DFT results

carbon at the Σ13 (510) symmetric tilt boundary about the [001] axis in fcc copper, interstitial, 1.02 solute atoms/nm² by PBEsol + Landauer transport (remark: the same calculation in r2SCAN missed its lab check on pure metals' clean boundaries; may not be converged) => specific resistance added to the clean boundary's 0.125 fΩ m², specific resistance 0.237 fΩ m², mean electron reflection probability 21.1 %, Landauer conductance per area 0.8927 ×10¹⁵ S/m²